First-principles data

- melt-quenched amorphous SiNH (atomic ratio Si:N:H = 46:40:14, mass density 2.864 g cm⁻³): r²SCAN+rVV10 (remark: a learned potential made the glass) harmonic phonon specific heat at 500 K 1.00 J g⁻¹ K⁻¹, harmonic phonon specific heat at 600 K 1.08 J g⁻¹ K⁻¹
- melt-quenched amorphous Hf0.52Si0.32La0.16Ox: r²SCAN+rVV10 (remark: a learned potential made the glass; this method failed its lab check; its conductivities tend to be low) thermal conductivity (Allen-Feldman, 300 K) 0.651 W/m-K, thermal diffusivity α at 300 K 0.292 mm²/s
- melt-quenched amorphous gallium indium tin oxide (In/(Ga+In+Sn) = 0.28, Sn/(Ga+In+Sn) = 0.24): r²SCAN+rVV10 (remark: a learned potential made the glass) harmonic phonon specific heat at 500 K 0.486 J g⁻¹ K⁻¹, harmonic phonon specific heat at 600 K 0.503 J g⁻¹ K⁻¹
- melt-quenched amorphous Hf0.5Zr0.28La0.22Ox: r²SCAN+rVV10 (remark: a learned potential made the glass) material density 7.571 g/cc, Young's modulus 133.683 GPa, average cation coordination number 6.553, average bond length d_avg 2.213 Å, energy of formation -3.738 eV per atom